InGaTe₂ (Cm) by PBEsol => formation energy -0.24 eV/atom
Ge₂Bi₂Se₅ (R3m) by LDA => formation energy -0.26 eV/atom
beta-Lu₂Si₂O₇ by vdW-DF-C09 (remark: doubtful: it includes the strain energy of another functional's geometry) => formation energy -3.33 eV/atom
ZrNbAl₆ (C2/m) by r²SCAN => formation energy -0.49 eV/atom
Ga₂S₂Te (Cc) by r²SCAN => formation energy -0.66 eV/atom
BiNbO₄ (P2/c) by SevenNet-0+D3(BJ) (machine-learned potential) => formation energy -2.13 eV/atom
HfSnS₂Se₂ (Pm) by rVV10 => formation energy -0.89 eV/atom
Sn₅Ge₃Si₂ (R3m) by mBEEF (remark: doubtful: it includes the strain energy of another functional's geometry) => formation energy 0.17 eV/atom
PbHg₄Se₄Te (I4̄m2) by r2SCAN+SOC (remark: doubtful: it includes the strain energy of another functional's geometry) => formation energy -0.26 eV/atom
Ti₄SiC₂S (P6̄m2) by PBEsol => formation energy -1.14 eV/atom
Y3LuAl4 (Im-3m) by r2SCAN+SOC => formation energy -0.45 eV/atom
MgB₂Se₂S₂ (Cm) by PBEsol => formation energy -0.51 eV/atom
Cu₂Zn₄AlSi (P6̄m2) by LDA (remark: doubtful: it includes the strain energy of another functional's geometry) => formation energy 0.00 eV/atom
BaCaSe6 (Amm2) by PBEsol+D3(BJ) => formation energy -0.87 eV/atom
NbIr₂Cu (I4/mmm) by r²SCAN => formation energy -0.43 eV/atom
Li2LaBiTe4 (P2/m) by r2SCAN+D3(BJ)+SOC => formation energy -1.07 eV/atom